compound, space group, case, method, E_surf [J m-2]
(010)-oriented V5Si surface, Cmmm, 18.3 Å film, r²SCAN, 3.09